DFT results

## the gas-phase reaction PtMe2(cod) + H2 → PtHMe(cod) + CH4, cod: 1,5-cyclooctadiene
r²SCAN-D4//PBE0-D3(BJ) results
remark: not checked against measurements
enthalpy of reaction at 298 K: -50.3 kJ mol⁻¹

## monoclinic HfO2(-111) hydroxylated to 2.3 bridged and 2.3 terminal OH groups/nm², C atom (bonded to H and 2 C; one of 5 alike) of intact adsorbed aniline, adsorption density 0.76 nm⁻²
r²SCAN ΔSCF on r²SCAN+rVV10 geometries results
remark: not checked against measurements
core-level C 1s binding-energy shift (relative to C bonded to H and 2 C in gaseous aniline, 1.39 and 1.40 Å from its heavy neighbours): 0.00 eV
initial-state part of the C 1s shift (relative to C bonded to H and 2 C in gaseous aniline, 1.39 and 1.40 Å from its heavy neighbours): 1.01 eV
final-state (screening) part of the C 1s shift (relative to C bonded to H and 2 C in gaseous aniline, 1.39 and 1.40 Å from its heavy neighbours): -1.01 eV

## RuCl(CO)3 on Al-terminated RuAl(100)
RPBE//rev-vdW-DF2 results
remark: the same calculation in rev-vdW-DF2 missed its lab check; some starts fell apart, so it may be short-lived
formation energy referenced to solid Ru and gas-phase CH4, H2O, HCl and H2: 4.03 eV

## the transition state of the gas-phase ligand exchange PtCl2(CO)2 + AlI3 → PtClI(CO)2 + AlClI2, singlet path
ωB97X-D3(BJ) results
r(Al–Cl) for the bond being formed: 2.23 Å
Al–Cl Mayer bond order (forming bond): 0.76

## 2H-MoSe2 (P63/mmc), Zn on Mo's site
r²SCAN+rVV10 with HSE06 band edges results
ZPL position for hole capture by a center of charge -2: 1.05 eV
relaxation energy for hole capture in charge state -2: 0.07 eV
full width at half maximum of the emission band at room temperature for hole capture at charge -2: 0.14 eV

## Ru(0001) with 1.0 O per nm² on its terrace, etch step *RuO + *O → RuO2(g) (the Ru is an adatom, and takes O from the terrace), 1.01 nm² cell
RPBE//r²SCAN+rVV10 results
remark: not checked against measurements; a structure isn't fully relaxed
E_rxn to the adsorbed product state: 0.37 eV
reaction energy to the most stable adsorbed product state found: 0.28 eV

## hydroxylated wurtzite ZnO(0001) (5.6 bridging OH/nm²) following adsorption of 3.7 HCl/nm², removal of one surface atom as H2O(g), surface area of 1.08 nm² per cell
rev-vdW-DF2//r²SCAN+rVV10 results
remark: not checked against measurements; a rebuilt layer, which a real surface needn't reach; an upper bound; the polar slab has an unscreened field
lowest removal energy found among the sites, with any ligands supplied by the surface: 1.24 eV

## amorphous InGaZnO_x (In/Ga/Zn molar ratio 1/2/1), O atom (bonded to 1 In, 2 Ga and 1 Zn; 3.28 Å from the defect) at an O vacancy (charge 0; the missing O was bonded to 3 Ga; nearest metals Ga at 1.6 Å, Ga at 1.8 Å, Ga at 2.4 Å, Zn at 2.7 Å and Ga at 3.5 Å)
HSE06 on r²SCAN geometries results
remark: such values missed their lab check; a learned potential made the glass
¹⁷O quadrupole coupling C_Q (eQV_zz/h): 1.66 MHz

## dissociative ionization of gaseous WClBr2 into WClBr + Br⁺ + 2 e⁻ by electron impact
PBE0-D3(BJ)//ωB97X-D3(BJ) results
remark: not checked against measurements; a ground state's spin is unsure
thermochemical onset at 0 K: 15.57 eV

## clean Si(001)-(2×1) with a single substitutional As in the top layer, at the nearest equivalent site not directly bonded to the reaction site, reaction SiH2Cl2(g) → SiHCl2* + H* (dissociative adsorption) at the two atoms of one dimer (bare Si and bare Si), A = 2.36 nm² per surface cell
transition-state theory on rev-vdW-DF2//r²SCAN+rVV10 results
remark: r2SCAN+rVV10 missed its lab check on barriers
common logarithm of the rate constant in s⁻¹ for the adsorbed reactant to cross the barrier at 800 °C: 11.0
common logarithm of the rate constant in s⁻¹ for the adsorbed reactant to cross the barrier at 1000 °C: 11.2

## clean (110) surface of molybdenum, MoCl5 adsorbed on a full inhibitor layer of butylamine (bound by BuNH2 → C4H10N* + ½ H2; 5.9 per nm²), A = 1.54 nm² per cell
transition-state theory on rev-vdW-DF2//r²SCAN+rVV10 results
remark: not checked against measurements; each molecule is taken to wait as the bound ion; it binds more strongly between the inhibitors; the adsorbed precursor is ionized, so this holds only at about one per cell; with estimated vibrations
Arrhenius activation energy of molecular desorption at 400 °C: 1.18 eV
log10 k_des (k_des in s⁻¹) for desorption of the intact molecule at 250 °C: 5.5
log10 k_des (k_des in s⁻¹) for desorption of the intact molecule at 400 °C: 8.0
log10 k_des (k_des in s⁻¹) for desorption of the intact molecule at 550 °C: 9.6

## a-SiO2 with a surface OH coverage of 4.1 per nm², reaction O-H* + Mo(PhEt)2 → O-Mo(PhEt)(PhEt·H)* (Mo(PhEt)2 = bis(ethylbenzene)molybdenum) at a full inhibitor layer of (dimethylamino)trimethylsilane (bound by SiMe3(NMe2) + H* → SiC3H9* + C2H7N; 2.8 per nm²), less one molecule per cell,, 1.45 nm² supercell, gas pressure 10 Pa
transition-state theory on ωB97M-V//r²SCAN+rVV10 results
remark: not checked against measurements; a spectator ligand has slipped on or left its metal; from a constrained structure, not a true saddle; one patch of a glass that a learned potential made; the slab has a lower form; with estimated vibrations
activation energy for reaction out of the adsorbed state from the Arrhenius equation at 250 °C: 2.64 eV
log10[k(250 °C)/s⁻¹] for the adsorbed precursor state reacting: -12.7
decadic logarithm of the reverse reaction rate constant, k in s⁻¹, at 250 °C: -3.5
log10 of the reactive sticking coefficient at 250 °C: -22.7

## isolated neutral Sn–W diatomic system, pair energy minus the sum of the isolated-atom energies, lowest state found
scalar-relativistic Hartree-Fock results
remark: not checked against measurements
E_int at R = 0.4 Å: 8166.3 eV
E_int at R = 0.45 Å: 5634.3 eV
E_int at R = 0.5 Å: 4008.4 eV
E_int at R = 0.6 Å: 2186.9 eV
E_int at R = 0.7 Å: 1255.8 eV
E_int at R = 0.8 Å: 740.2 eV

## CH2C_ad → CH2_ad + Cad step on the Al-terminated γ-TiAl(110) slab
RPBE//rev-vdW-DF2 results
remark: not checked against measurements
reaction energy for separately adsorbed reactants and products: -0.06 eV

## amorphous InGaZnO_x (In/Ga/Zn molar ratio 1/3/2), In atom (with a share of the trapped electrons; neighbours O at 2.14, 2.20 and 2.23 Å; nearest metal Ga at 2.60 Å; 2.33 Å from the defect) at an O vacancy holding one H (charge -1; as H on metal; the missing O was bonded to 1 In, 1 Ga and 1 Zn; nearest metals Zn at 1.8 Å, In at 2.3 Å, Ga at 2.8 Å, Zn at 3.2 Å and Ga at 3.5 Å)
HSE06 ΔSCF on r²SCAN geometries results
remark: not checked against measurements; a learned potential made the glass; metals trap two of the electrons, and in HSE06 such forms are almost never as stable as charge +1; includes a lasting rearrangement of the glass; without the cell's charged background, about 0.2 eV higher per unit of positive charge
In 3d XPS binding energy shift vs. the mean over In atoms in the defect-free film: -0.20 eV

## Pbcn-phase HfO2 with Pb substituting 9.38% of the cations, compensated by O vacancies at 4.69% of O sites, zero stress, one Hf29Pb3O61 special quasirandom structure (SQS)
PBEsol results
remark: not checked against measurements
min(apc, bpc, cpc): 4.969 Å
bpc (apc ≤ bpc ≤ cpc): 5.199 Å
length of the longest pseudocubic cell edge: 5.628 Å

## gallium arsenide (#216), ordered substitutional alloy with P occupying 1/8 of the As sites, neutral Ga8As7P supercell, space group F-43m, uniaxial tension along [111], all other stress components relaxed
RPBE results
Cauchy stress at 14% tensile strain: 9.82 GPa
Cauchy stress at 15% tensile strain: 9.79 GPa
Cauchy stress at 16.2% tensile strain: 9.49 GPa
Cauchy stress at 17.5% tensile strain: 8.98 GPa

## gas-phase reaction ZnBr2 → ZnBr + Br
a collision-limit estimate on r²SCAN-D4//PBE0-D3(BJ) with Lindemann falloff results
remark: not checked against measurements
upper-limit log10 k (k in s⁻¹) at 300 °C with 100 Pa of N2 as bath gas: -22.3

## wurtzite AlN alloyed with Mg and Ta at 25% and 12.5% of the cation sites, respectively, (0001) film, εxx = εyy = -2%, single SQS cell (Al30Mg12Ta6N48), lowest unconstrained switching pathway found, 48 f.u. switched
HSE06 on r²SCAN+rVV10 geometries results
remark: not checked against measurements
ferroelectric switching energy barrier: 60.2 meV per formula unit

## W/Rh(111) (single adatom)
PBEsol results
d_min(adatom–Rh) at the lowest-energy adsorption site: 2.28 Å
adatom z coordinate at its ground-state site, with the clean surface's topmost atom at z = 0: 1.66 Å
Bader charge at the most stable site: 0.74 e
adatom spin moment magnitude (Hirshfeld) at the preferred adsorption site: 0.00 μB
hcp−fcc hollow-site energy difference: -0.190 eV

## aluminum nitride (#186), ordered substitutional alloy with Ca occupying 1/8 of the Al sites, wurtzite structure, neutral Al7CaN8 cell of symmetry Cm, in tension along [0001], other stresses relaxed
r²SCAN results
remark: the cell distorts with no load, and only one orientation of that was followed
total magnetic moment of the 16-atom cell at a tensile strain of 11.7%: 1 μB
total magnetic moment of the 16-atom cell at a tensile strain of 12.2%: 1 μB
total magnetic moment of the 16-atom cell at a tensile strain of 12.5%: 1 μB
total magnetic moment of the 16-atom cell at a tensile strain of 12.8%: 1 μB

## isolated neutral Cu–Mo diatomic system, lowest-lying state found, central collision (b = 0), energy in the centre-of-mass frame
scalar-relativistic LDA results
remark: not checked against measurements
classical turning point at 1 eV: 1.753 Å
classical turning point at 3 eV: 1.664 Å
classical turning point at 10 eV: 1.491 Å
classical turning point at 30 eV: 1.280 Å
classical turning point at 100 eV: 1.031 Å
classical turning point at 300 eV: 0.810 Å

## monoclinic TaNi3, structure optimized with r2SCAN, axes chosen so that c > b > a
HSE06 + Boltzmann transport with a constant mean free path results
remark: the same calculation in r2SCAN missed its lab check; the mean Hall coefficient's sign depends on the scattering that is assumed; so anisotropic that a polycrystal's value can lie far from the mean
orientationally averaged weak-field ordinary Hall coefficient at 295 K: 0.309 ×10⁻¹⁰ m³/C

## gas-phase reaction MoO2ClBr⁻ → MoOClBr + O⁻
ωB97M-V//ωB97X-D3(BJ) results
remark: not checked against measurements; unsure, as CCSD(T) disagrees
dissociation energy (T = 0 K): 7.10 eV

## t-phase Hf0.5Zr0.5O2 (P42/nmc) with 6.25% Gd (cation-site basis) and 1.56% compensating O vacancies (O-site basis), in-plane lattice fixed to the polar phase's (001) plane at -1% biaxial strain, most stable orientation of this phase, one Hf15Zr15Gd2O63 special quasirandom structure
r²SCAN+rVV10 results
remark: the tetragonal cell is distorted, and is tetragonal only on average
effective CN of O: 3.3
mean bond length around O: 2.148 Å

## Mg-doped polar orthorhombic ZrO2 (Pca2₁) with Mg on 3.12% of cation sites and charge-compensating vacancies on 1.56% of O sites, Zr31MgO63 SQS (one configuration), (111) film strained biaxially by -2%, collective polarization reversal with role reversal of polar and spacer layers
r²SCAN+rVV10 results
remark: not checked against measurements
ferroelectric switching energy barrier: 39.3 meV per formula unit
energy difference between the reversed and initial states at fixed dopant positions: 27.0 meV per formula unit
spontaneous polarisation along c, taken as half the switched charge: 53.8 μC cm⁻²
spontaneous polarization along the film normal: 32.1 μC cm⁻²

## Al,Gd-codoped polar orthorhombic (Pca2_1) HfO2 with Al on 3.12% and Gd on 3.12% of the cation sites and compensating vacancies on 1.56% of the O sites, stress-free, single Hf30AlGdO63 special quasirandom structure, collective polarization reversal through the nonpolar tetragonal intermediate
HSE06 on r²SCAN+rVV10 geometries results
remark: not checked against measurements; the tetragonal structure is distorted
ferroelectric switching energy barrier: 50.1 meV per formula unit

## indium gallium oxide (amorphous, 1 In per 2 Ga), O atom (bonded to 2 In and 1 Ga; 3.11 Å from the defect) at an O vacancy (charge 0; the missing O was bonded to 1 In and 2 Ga; nearest metals Ga at 1.4 Å, Ga at 2.0 Å, In at 2.1 Å, Ga at 3.4 Å and Ga at 3.4 Å)
r²SCAN results
remark: not checked against measurements; a learned potential made the glass; with the core hole its sign may differ
initial-state O 1s binding energy relative to the average for oxygen in the defect-free film: -1.03 eV
initial-state O 1s core-level binding energy shift relative to the same atom in the defect-free structure: 0.09 eV

## amorphous In-Ga oxide (In:Ga = 2:1), O atom (bonded to 3 In; 3.29 Å from the defect) at interstitial H (charge -1; as H on metal; nearest metals Ga at 1.5 Å, Ga at 2.6 Å, Ga at 2.9 Å, In at 2.9 Å and In at 3.3 Å)
LAK on r²SCAN geometries results
remark: such values missed their lab check; a learned potential made the glass; usually not the lowest form at this charge; includes a lasting rearrangement of the glass
¹⁷O quadrupole coupling C_Q (eQV_zz/h): 3.46 MHz

## tetragonal P42/nmc Hf0.5Zr0.5O2 co-doped with Sc on 6.25% of cation sites and F on 3.12% of anion sites, zero stress, one Hf15Zr15Sc2O62F2 special quasirandom structure (SQS)
PBEsol results
remark: not checked against measurements
min(apc, bpc, cpc): 5.062 Å
bpc (apc ≤ bpc ≤ cpc): 5.063 Å
length of the longest pseudocubic cell edge: 5.178 Å

## orthorhombic titanium disilicide (#63), off-center H on the Si site, Wyckoff 4c site of Si, shortest interatomic distance 2.51 Å (to Si)
LAK + defect scattering theory results
remark: not checked against measurements
average residual resistivity per at.% over crystal directions, dilute limit: 33.7 μΩ cm per at.%

## an isolated pair of neutral S and Zn atoms, lowest electronic state found, head-on collision, by centre-of-mass energy
scalar-relativistic MP2 results
remark: not checked against measurements
classical turning point at 1000 eV: 0.4882 Å
classical turning point at 3000 eV: 0.3251 Å